At the DFT-PBEsol level, K2PdHg2Cl8 (C2/m) (+3% biaxial strain in the (100) plane) shows a calculated minimum vertical band gap of 1.842 eV.

At the DFT-r2SCAN level, monoclinic Mg3Cd2HgTe6 (Cm) (uniaxial [100] strain of +3%) shows a calculated minimum vertical band gap of 1.334 eV.

At the evGW@r²SCAN level, monoclinic Sr2NiPdS4 (C2/m) shows a calculated minimum vertical band gap of 1.114 eV.

According to HSE06+D3(BJ), monoclinic HfZrS6 (Pm) has a calculated minimum vertical band gap of 2.006 eV and a median of the energy distribution of optical transitions of 6.212 eV.

According to sX-LDA, rhombohedral Cs3K2AgSb2 (R-3m) (-2.4% equibiaxial strain in (10-10)) has a calculated minimum vertical band gap of 1.482 eV.

At the DFT-HSE06 level, HgMg4SeTe4 (Cm) (at 4.5 GPa) shows a calculated minimum vertical band gap of 2.417 eV.

At the optB88-vdW level, Sn3HfSSe7 (Cm) (+1% uniaxial strain along [010]) (remark: doubtful: the gap is so narrow that the bands may be crossed or inverted) shows a calculated minimum vertical band gap of 0.238 eV.

At the r²SCAN+D3(BJ) level, monoclinic RbVOBr4 (C2) shows a calculated minimum vertical band gap of 1.066 eV.

At the DFT-HSE06 level, trigonal Hg3Zn5S6Se2 (P3m1) shows a calculated minimum vertical band gap of 0.763 eV.

At the DFT-r2SCAN level, Ga4AlInN6 (R3) (+1% biaxial strain in the (11-20) plane) shows a calculated minimum vertical band gap of 2.027 eV.

At the DFT-HSE06 level, orthorhombic Cd3MgS2Te2 (Pmm2) (-1.6% equibiaxial strain in (100)) shows a calculated minimum vertical band gap of 1.632 eV.

According to DFT-HSE06, tetragonal Pb2SnSTe2 (I4/mmm) has a calculated minimum vertical band gap of 0.564 eV.

At the DFT-HSE06 level, monoclinic In3Ga2As2Sb3 (Cm) (cell parameters taken from In3Al2As2Sb3) shows a calculated minimum vertical band gap of 0.172 eV.

According to DFT-HSE06, monoclinic La2Hf2SiO9 (C2/m) has a calculated minimum vertical band gap of 5.845 eV.

According to evGW0@r²SCAN, tetragonal K2TeBrCl5 (I4mm) (uniaxial [100] strain of +2.4%, laterally clamped) has a calculated minimum vertical band gap of 4.538 eV.

According to DFT-PBEsol, trigonal LuTiTaO6 (P-31c) (cell parameters taken from LaTiTaO6) has a calculated minimum vertical band gap of 3.142 eV.

At the rVV10 level, monoclinic C6Cl2N2S4 (P21/c) (external pressure of 8 GPa) shows a calculated minimum vertical band gap of 0.516 eV.

According to DFT-HSE06, post-aragonite CaCO3 (Pmmn) (external pressure of 2 GPa) has a calculated minimum vertical band gap of 6.429 eV.

According to DFT (LDA), tetragonal Ga4AlP5 (I-4m2) (external pressure of 6 GPa) has a calculated minimum vertical band gap of 1.333 eV.

According to DSH, RuO4 (C2/c) has a calculated minimum vertical band gap of 5.758 eV.

According to GAM, triclinic C3Se8 (P-1) has a calculated minimum vertical band gap of 1.316 eV.

At the DFT-HSE06 level, monoclinic YAgSSe (P21) (external pressure of 6 GPa) shows a calculated minimum vertical band gap of 1.845 eV.

According to r²SCANh, C4H12Sb10S8 (P-1) (at 2 GPa) (remark: doubtful: differences from other cells or methods may come from unequal k-meshes, smearings or other settings) has a calculated minimum vertical band gap of 1.701 eV.

At the DD-RSH-CAM level, C8H5BrN4 (P-1) (at 3 GPa) shows a calculated minimum vertical band gap of 4.609 eV.